formula; space group; system; functional; specific surface energy [J/m²]
TlSn2Br5; P21/c; (110) surface; r²SCAN+rVV10; 0.2